niobium phosphide (NbP) in I4_1md, tetragonal, freestanding (112) thin film (t = 0.66 nm), thickness: 6 atomic layers, termination: asymmetric (Nb on top), adsorbate: F (ordered, top side only), coverage: 3.4 atoms/nm² by r²SCAN (remark: not checked against measurements; magnetic here, unlike the bulk, perhaps spuriously) -> fluorine adsorption energy ΔE_ads per adatom (referenced to ½ F2, negative if favorable, without zero-point correction) -4.89 eV